DFT results

Calculations on tetragonal CsTcO4(001) (10.4 Å film) with DFT-LDA yield an E_vac − E_VBM of 7.45 eV.

With vdW-DF-cx, we obtain for double perovskite LiLa2SbO6(010) (8.6 Å film) an E_vac − E_VBM of 5.47 eV.

Calculations on the (110) surface plane of InAl2As3 (indium aluminum arsenide) (Cmc21) (12.3 Å film) with HSE12s yield an E_vac − E_VBM of 5.70 eV.

Calculations on a sheet of Nb3SBr7 (P3m1) (1 layer) with TASK (remark: doubtful) yield an E_vac − E_VBM of 6.15 eV.

Calculations on MgLaNO(100) (Pca21) (8.5 Å film) with AM05 yield an E_vac − E_VBM of 3.21 eV.

Calculations on the (100) surface of Y3Sc2InN6 (C2/m) (5.0 Å film) with HSE12 yield an E_vac − E_VBM of 3.16 eV.

With OFR2, we obtain for α-ThCl4(101) (11.5 Å film) an E_vac − E_VBM of 8.14 eV.

With SOGGA, we obtain for Ga2AlNP2(100) (I-4m2) (7.3 Å film) an E_vac − E_VBM of 5.06 eV.